At the ωB97M-V/SMD//B3LYP-D4 level, the first transition state in the wet etching of TiO2 by F⁻(aq), modeled as Ti-O bond breaking in the TiF3-OTi(OH)3 cluster (3 further explicit waters, etchant at 1 mol/L, a path on which the metal first binds the new group; at this point: Ti-F forms and H transfer) shows a Ti–O(leaving group) Wiberg bond index of 1.01, an intrinsic atomic orbital (IAO) charge on the Ti center of 1.62 e, an IAO charge on the leaving O of -0.75 e and a Wiberg bond index (WBI) for the incipient Ti–F bond of 0.06.

According to ωB97M-V/SMD//B3LYP-D4, the first transition state encountered when HF and H3O⁺ jointly cleave the Ti-O bond of Ti(OH)3-OTi(OH)3 (a cluster representing TiO2) in aqueous solution (3 further explicit waters, etchant at 1 mol/L, its parts already together, a path on which the metal first binds the new group; at this point: Ti-F forms and H transfer) has a Ti–O(leaving group) Wiberg bond index of 0.83, an intrinsic atomic orbital (IAO) charge on the Ti center of 1.53 e, an IAO charge on the leaving O of -0.68 e and a Wiberg bond index (WBI) for the incipient Ti–F bond of 0.07.